First-principles data

crystal & case & functional & average bond length l_av of Ga [Å] & average bond length l_av of Zr [Å] \\
\hline
gallium- and fluorine-doped tetragonal Hf0.5Zr0.5O2 (space group P42/nmc) with Ga on 3.12% of the cation sites and F on 1.56% of the anion sites & fully relaxed, single Zr16Hf15GaO63F SQS & r2SCAN+rVV10 & 1.886 & 2.149 \\